- Ni2BiTe (P-6m2): r²SCAN density 10.07 g/cm³, energy above competing phases 31 meV/atom, cohesive energy 3.55 eV/atom, states at Fermi level 0.63 per eV per atom